## product complex of the gas-phase ligand exchange Nb(N(CH3)2)5 + AlH(CH3)2 → NbH(N(CH3)2)4 + Al(N(CH3)2)(CH3)2, singlet
ωB97X-D3(BJ) results
Nb-N distance (bond that the reaction breaks): 2.36 Å
Nb-N Mayer bond order (bond that the reaction breaks): 0.43
Al-H distance (bond that the reaction breaks): 2.47 Å
Al-H Mayer bond order (bond that the reaction breaks): 0.00
Nb-H distance (bond that the reaction forms): 1.72 Å
Nb-H Mayer bond order (bond that the reaction forms): 0.85

## the gas-phase ligand exchange Nb(CH3)3Cl2 + SiH3N(CH3)2 → Nb(N(CH3)2)(CH3)2Cl2 + SiH3CH3
ωB97X-D3(BJ) results
Nb-N distance (new bond in the first product): 1.90 Å
Nb-N Mayer bond order (new bond in the first product): 1.18
Hirshfeld charge on the Nb in the first product: 0.76 e
Si-C distance (new bond in the second product): 1.87 Å
Si-C Mayer bond order (new bond in the second product): 1.10
Hirshfeld charge on the Si in the second product: 0.31 e